DFT (PBEsol) run on (010)-oriented KNaTl2O2 surface (No. 8), 3.5-Å-thick slab finished: surface energy per unit area = 0.3 J/m²
PET-OMat-S (machine-learned potential) run on Ga3Bi (No. 194) finished: E_form = 0.1 eV atom⁻¹
HISS run on indium sulfide (In2S3) (No. 44), (100) face, 11.8-Å-thick slab (remark: doubtful: it includes the strain energy of another functional's geometry) finished: surface energy per unit area = 0.4 J/m²
DFT-LDA run on Zn3Se2Te (P3m1), Br substituting for Se (site 1 of 2), 1 in 8 finished: calculated largest Eg near the Fermi energy = 0.227 eV, calculated highest occupied to lowest unoccupied eigenvalue gap = 0.000 eV
r2SCAN meta-GGA run on MgVO3 (No. 63), titanium dopant on a vanadium site, 1 out of 6 finished: total spin magnetic moment of the cell = 5 μ_B, largest atomic spin magnetic moment = 0.790 μ_B
HSE12s run on ZrTaAlC (No. 186) finished: density of states N(E) averaged over approximately EF ± 0.4 eV = 0.271 states/eV per atom, polycrystalline shear modulus in the Voigt-Reuss-Hill approximation = 126.9 GPa, VRH Young's modulus = 306.0 GPa, c11 = 347.4 GPa, c12 = 84.38 GPa, c13 = 102.8 GPa
r2SCAN meta-GGA run on SrPtGa (No. 187), neutral interstitial carbon atom, 24-atom supercell, elemental reference states (remark: doubtful) finished: ΔEf = 2.2 eV
HISS run on Au7Cu2 (No. 189), neutral interstitial boron atom, calculated in a cell of 27 atoms (remark: doubtful) finished: density of states N(E) averaged over approximately EF ± 0.4 eV = 0.215 states/eV per atom
HISS run on Sc5AlN6 (No. 47), neutral scandium-site vacancy (site 1 of 3), calculated in a cell of 48 atoms (remark: doubtful: the moment doesn't fit the electron count, so bands are partly filled on this k-mesh) finished: calculated largest Eg near the Fermi energy = 1.266 eV, calculated highest occupied to lowest unoccupied eigenvalue gap = 0.000 eV, total spin magnetic moment of the cell = 2.25 μ_B, largest atomic spin magnetic moment = 0.361 μ_B
r2SCAN meta-GGA run on (100)-oriented CaCu2GeSe4 surface (No. 121), 9.1-Å-thick slab finished: calculated bandgap energy = 1.1 eV
r2SCAN meta-GGA run on Ca2Pd4InSb3 (No. 115), neutral calcium on the palladium site (site 2 of 3), calculated in a cell of 30 atoms finished: mean outward relaxation of the nearest neighbours around the defect = 0.241 Å, largest host-atom relaxation distance = 0.243 Å
HSE06 hybrid DFT run on Ba4CaZn, film, in (101) orientation,, around 8 Å in thickness, indices relative to the ordered structure's axes finished: calculated bandgap energy = 0.0 eV
AM05 run on BaMgZn2Al2 (No. 164), indium dopant on a zinc site, 1 out of 8 finished: density of states N(E) averaged over approximately EF ± 0.4 eV = 0.459 states/eV per atom
DFT-LDA run on (110)-oriented Zr3GeO surface (No. 63), 10.1-Å-thick slab finished: work function Φ = 3.8 eV
MACE-MPA-0 (machine-learned potential) run on Pt6AuCu5 (Immm), (010) surface, 10.9 Å film finished: surface energy per unit area = 1.8 J/m²
r2SCAN+D3(BJ)-ATM run on CuZrBr6 (No. 5), neutral zirconium-site vacancy, calculated in a cell of 32 atoms finished: calculated largest Eg near the Fermi energy = 1.043 eV, calculated highest occupied to lowest unoccupied eigenvalue gap = 0.183 eV
DFT-LDA run on (100)-oriented MgMnSi surface (No. 129), 7.6-Å-thick slab finished: work function Φ = 4.3 eV
r2SCAN+rVV10 run on Mg4NiO5 (C2/m), (100) surface, 17.1 Å film (remark: doubtful: it includes the strain energy of another functional's geometry) finished: surface energy per unit area = 3.6 J/m²
r2SCAN meta-GGA run on Pd13Cu3 (No. 38), neutral interstitial carbon atom, 32-atom host supercell, Pd-rich regime finished: ΔEf = 0.4 eV
r2SCAN meta-GGA run on Co3Rh2NiAl6 (No. 71) (remark: doubtful: the average over energy may be far from the value at the Fermi level itself, and can even change the other way) finished: density of states N(E) averaged over approximately EF ± 0.4 eV = 0.451 states/eV per atom
HSE06 hybrid DFT run on LaNiCuSi2 (No. 129) finished: density of states N(E) averaged over approximately EF ± 0.2 eV = 0.297 states/eV per atom
r2SCAN meta-GGA run on Sr6PdZn (P-31c), Co substituting for Pd, 1 in 4 finished: a = 7.576 Å, lattice parameter c = 14.54 Å, doped-site bond distance d_avg, averaged over the 6 nearest neighbours = 2.928 Å, change in average atomic volume = -1.037 %
DFT (PBEsol) run on Ti2GaSi3 (No. 38) finished: atomic volume = 14 A^3/atom
DFT (PBEsol) run on Fe4PtNi3 (R3m), (11-20) surface, 3.8 Å film finished: work function Φ = 4.6 eV